First-principles data

Mo8Re4PdSb2 (I4/mmm) | r2SCAN | ΔH_f 0.08 eV per atom